Computed values

| Formula | Case | Functional | Remark | Energy per atom to break the cluster up completely into isolated adatoms on the surface [eV] | Adatom detachment energy (one atom, final state an isolated adatom) [eV] | Eb/n relative to isolated gas-phase atoms (positive = bound) [eV] |
|---|---|---|---|---|---|---|
| a 2-atom Ti cluster on α-cristobalite SiO2(101) with 2.4 OSiMe3 and 2.4 OH per nm² | lowest form found, unreacted with the surface | HSE06+D3(BJ)//r²SCAN+rVV10 | the same calculation in r2SCAN+rVV10 missed its lab check; may include a change of the surface itself; an atom lies within the surface; rests on an intact structure that is metastable against reacting with the surface; the flat form may be barely stable, or a saddle | 1.21 | 2.41 | 1.79 |